* free-standing (001) slab of polar orthorhombic (Pca21) ZrO2 with 2 cation layers, polar axis: c, substitution: O → 2 F, substitutions per face per cell: 2, cell area: 27 Å², face labels: by as-cut polarization: one-shot HSE06 on r²SCAN+rVV10 orbitals and geometries (remark: not checked against measurements) energy of the parent bulk crystal relative to the bulk monoclinic (P21/c) phase 62.4 meV per cation
* freestanding (112)-oriented tetragonal HfO2 (P42/nmc) thin film with a thickness of 7 cation layers, clean slab, indexed to a 3.6 × 3.6 × 5.2 Å bulk cell: r²SCAN+rVV10 (remark: not checked against measurements) energy of the parent bulk crystal relative to the bulk monoclinic (P21/c) phase 127.8 meV per cation